Computed values

* Cs3Au3As2 [Cmce]: r²SCAN+rVV10 magnetic moment per atom 0.00 μB per atom
* Li2BeO2 [P3_221]: r2SCAN magnetic moment per atom 0.00 μB per atom
* ordered Na0.6Li1.4S [Cm]: r²SCAN+rVV10 magnetic moment per atom 0.00 μB per atom
* ThPdSn [F-43m]: HSE06 calculated smallest direct band-gap energy E_g,dir 0.76 eV